DFT results

Q: What does r²SCAN give for La2AlSn (P21/m)?
A: The volume is 31 Å³/atom.

Task: estimate the r²SCAN result for La3NS3 (Pnma).
Answer: elastic constant (C44) 40.4 GPa, elastic constant (C55) 31.7 GPa and elastic constant (C66) 26.6 GPa

Task: estimate the r2SCAN+rVV10 result for C9H15NO (P21).
Answer: nearest neighbours (H–N) 1.02 Å, nearest neighbours (C–H) 1.09 Å and nearest neighbours (C–O) 1.24 Å

Task: estimate the r2SCAN+U result for Br8Li2PuSr (P-1).
Answer: energy above hull 39 meV/atom and density 4.05 g/cm³

Task: estimate the r²SCAN result for Mg2Pt3Sc (P4/mmm).
Answer: volume 16 Å³/atom

Task: estimate the r²SCAN result for GaScZn (P63mc).
Answer: bulk modulus 91 GPa

Q: What does r²SCAN give for La8Co2Ru (C2/m)?
A: The field gradient Vzz (Co) is -9.25 ×10²¹ V/m², the field gradient's asymmetry (Co) is 0.36, the quadrupole coupling size (Co) is 93.9 MHz, the highest NQR line (Co) is 19.9 MHz, the field gradient Vzz (Ru) is -3.76 ×10²¹ V/m² and the field gradient's asymmetry (Ru) is 0.83.

Task: estimate the r2SCAN+rVV10 shifted to the HSE06 gap result for AlCl4LiO6S3 (Pnma).
Answer: refractive index at long wavelengths 1.69, electronic permittivity 2.85, refractive index at 589 nm 1.72, birefringence at long wavelengths 0.150, birefringence at 589 nm 0.158 and Abbe number 25

Q: What does r²SCAN give for Ba3BiSn8 (P3m1)?
A: The volume is 33 Å³/atom.

Task: estimate the r²SCAN result for Zr2Mo3Cr (R-3m) (remark: metallic, and in good metals electrons carry most of the heat).
Answer: bulk over shear modulus 2.94, longitudinal sound speed 5.55 km/s, transverse sound speed 2.68 km/s, mean sound speed 3.02 km/s, Debye temperature 345 K and minimum lattice thermal conductivity 0.89 W/(m K)

Task: estimate the r²SCAN result for As2C2Nb3V (P3m1).
Answer: mean Bader charge (Nb) 1.49 e, mean Bader charge (V) 1.34 e, mean Bader charge (C) -1.84 e and mean Bader charge (As) -1.07 e

Task: estimate the r²SCAN result for ZrAuZn4 (P6/mmm).
Answer: interband ε2 (3 eV) 11 and interband ε2 (5 eV) 12